Calculated properties

SrTh(BO3)2 (Pmc21), (110) slab, against: GaN
functional: band alignment (HSE06, as a correction to r2SCAN)
remark: about 1.0 eV less on a face of like energy
conduction-band discontinuity ΔE_C with respect to GaN (HSE06 hybrid functional): 3.84 eV

NiGaSi (F-43m), (111) slab, nonmagnetic calculation
functional: r²SCAN
surface energy σ: 1.4 J/m²

NiCoO2 (R-3m)
functional: r²SCAN
overpotential for water oxidation to O₂: 0.40 V
reaction Gibbs energy ΔG of the OH-to-O step: 1.38 eV
free energy of adsorption ΔG_ads of OH: 0.88 eV

SnSe2 (Fdd2)
functional: HSE06
calculated bandgap: 2.4 eV
experiment: SnSe2 (P-3m1): band gap 1.0 eV